First-principles data

According to DFT (r2SCAN), Tm2MoO6 in C2/c has a shear modulus of 60.8 GPa, an elastic modulus (E) of 159 GPa, a transverse contraction ratio of 0.31, a density ρ of 8.03 g/cm3, a bulk modulus −V(∂P/∂V) of 137 GPa and an A_U of 0.65.